Al(N(CH3)2)(EtCp) adsorbed on Al/Ni-terminated NiAl(110) by rev-vdW-DF2 -> shortest bond from adsorbate Al to surface Ni 2.44 Å, shortest bond from adsorbate Al to surface Al 2.74 Å, shortest bond from adsorbate N to surface Al 2.06 Å, longest C-C bond length within the adsorbate 1.53 Å, longest Al-C bond length within the adsorbate 2.18 Å, Al-N bond length within the adsorbate 1.96 Å